Task: estimate the r2SCAN+rVV10//rev-vdW-DF2 result for the dissociation of adsorbed SiH4 to adsorbed SiH3 and H on Mo(321) with 1.8 preadsorbed acetylacetonate ligands per nm² (1.67 nm² cell, acac: acetylacetonate) (remark: the same calculation in rev-vdW-DF2 missed its lab check on clean surfaces' barriers; the layer has a lower arrangement that the search missed; the clean surface's value is doubtful; the clean surface's cell may differ in width).
Answer: transition-state energy relative to that on the clean surface, both referenced to the gas phase 0.61 eV

Q: What does HSE06 give for a Ni_{Al} center in Al2SbAs [P-4m2] (ordered phase of the alloy) (remark: this method missed its lab check on levels)?
A: The luminescence band width at 300 K for capture of an electron by the defect with charge 0 is 0.26 eV.

Q: What does HSE06 give for In on Ga's site next to a vacancy of Ga in wurtzite GaN [P63mc] (charge -1, spin 1, about Cs symmetry, nucleus: Ga with 4 N at 1.92 to 1.96 Å, 1.92 Å from the atom with the most spin, mean of 2 alike) (remark: the isotropic part lacks core polarization)?
A: The smallest-magnitude principal value of the ⁶⁹Ga hyperfine tensor is -50.2 MHz, the intermediate-magnitude principal value of the ⁶⁹Ga hyperfine tensor is -51.4 MHz and the ⁶⁹Ga A-tensor eigenvalue of largest magnitude is -51.6 MHz.

Task: estimate the one-shot HSE06 on r2SCAN+rVV10 orbitals and geometries result for a freestanding (001)-oriented Hf0.5Zr0.5O2 thin film 4 cation layers thick, cut from the ferroelectric orthorhombic Pca2_1 phase (c as the polar axis, Hf layers alternating with Zr layers, each surface carrying 2 adsorbed H2O per 26 Å²) (remark: not checked against measurements).
Answer: ΔE_bulk of the parent phase relative to the m-phase (P21/c) 66.7 meV per cation

Task: estimate the HSE06 result for an Au_{Ge} center in diamond-cubic Ge (at the measured lattice, charge -2, spin 1/2, about Cs symmetry, nucleus: Ge with 3 Ge at 2.41 to 2.46 Å and 1 Au at 2.42 Å, 3.89 Å from the atom with the most spin, mean of 2 alike) (remark: sensitive to the k-mesh; the isotropic part lacks core polarization).
Answer: isotropic hyperfine coupling A_iso of the ⁷³Ge nucleus -17.2 MHz and ⁷³Ge axial hyperfine parameter b (defined by A∥ = a + 2b) -2.41 MHz

Task: estimate the r2SCAN ΔSCF result for an In atom (neighbours O at 2.08, 2.09, 2.12, 2.14 and 2.22 Å; nearest metal Zn at 2.96 Å) in In-Ga-Zn oxide (amorphous, 1:1:4 metal atomic ratio) (melt-quench model no. 5, without defects) (remark: not checked against measurements; a learned potential made the glass).
Answer: In 3d BE shift vs. mean In BE of the defect-free film -0.05 eV

Task: estimate the r2SCAN+rVV10 result for the reaction MeOH → OMe* + H* (dissociative adsorption) on clean GaAs(110) (surface supercell of 1.35 nm²).
Answer: Bader charge of reacting Ga (TS) 1.01 e, Bader charge of reacting As (TS) -0.54 e, Bader charge of reacting O (TS) -1.14 e and Bader charge of reacting H (TS) 0.09 e

Q: What does spin-polarized r2SCAN+rVV10 on geometries relaxed without spin give for a zero-bias junction of FE Hf0.5Zr0.5O2(001) (Pca2_1) with Ti-terminated TiN(111) on both sides (8 cation planes thick, ordered alloy, rock-salt TiN strained to fit the film, abrupt single-domain model, polarization counted from cubic fluorite, with Ti in place of all the outermost cations at its top interface, polarized away from the top interface) (remark: the same calculation in HSE06 missed its lab check; the film became distorted at an interface)?
A: The n-type Schottky barrier with polarisation pointing towards the interface is 0.42 eV.